DFT results

CaTiGeO5 [C2/c], La on Ca's site / the study of a defect in HSE06 (with r2SCAN's lattice and size correction) / HSE06 trap depth of the deepest defect level, relative to the nearest band edge 0.44 eV / HSE06 dopant donor ionization energy E<sub>C</sub> − E<sub>D</sub> 0.44 eV